Simulation summary

aqueous cleavage of the Si-O bond of Si(OH)2-O in the ring Si(OH)2O(SiH2O)4 (a cluster model of SiO2) by two HF, 3 further explicit waters, etchant at 1 mol/L, its parts already together, associative path by ωB97M-V/SMD//B3LYP-D4 (remark: this method missed its lab check; the change with temperature is unreliable) -> largest free energy barrier at 80 °C measured from the reactants or any preceding minimum 62.0 kJ/mol, per-bond log10 TST rate (rate in s⁻¹) for 1 M preassociated etchant at T = 80 °C 3.7